Calculated properties

When BaPd2As2 (I4/mmm) is calculated with DFT (r2SCAN), the reflectance (450 nm) is 35 %, the reflectance (550 nm) is 42 %, the reflectance (633 nm) is 44 % and the reflectance (650 nm) is 44 %.
We ran DFT (r2SCAN) on Sc2ZrRh5Ge2 (P4/mbm) and found that its reflectance (450 nm) is 48 %, its reflectance (550 nm) is 46 %, its reflectance (633 nm) is 50 % and its reflectance (650 nm) is 51 %.
When La6Ru2Zn (C2/m) is calculated with DFT (r2SCAN), the reflectance (450 nm) is 58 %, the reflectance (550 nm) is 59 %, the reflectance (633 nm) is 58 % and the reflectance (650 nm) is 57 %.
We ran DFT (r2SCAN) on CaCuGa6 (P4/mmm) and found that its reflectance (450 nm) is 62 %, its reflectance (550 nm) is 63 %, its reflectance (633 nm) is 60 % and its reflectance (650 nm) is 60 %.